- the gas-phase dissociative ionization e⁻ + MoMe5 → MoMe4 + CH3⁺ + 2 e⁻: CCSD(T)//ωB97X-D3(BJ) (remark: not checked against measurements) 0 K thermochemical limit for the reaction 11.20 eV